amorphous SiO2 with 4.1 OH per 100 Å² of surface, (cyclopentadienyl)tris(dimethylamido)hafnium adsorbed on a full inhibitor layer of HCOOH (bound by HCOOH + OH* → CHO2* + H2O; 4.1 per nm²), less one molecule per cell,, 1.45 nm² periodic slab, gas held at 10 Pa | transition-state theory on ωB97M-V//r2SCAN+rVV10 (remark: not checked against measurements; one patch of a glass that a learned potential made; the slab has a lower form; with estimated vibrations) | log10 θ_eq of the intact molecule at 250 °C, neglecting reactions -5.0